{"formula": "NiIrSb", "sg": "P4/nmm", "xc": "r²SCAN", "mean imaginary part of the interband dielectric function from 800 to 2500 nm": 33}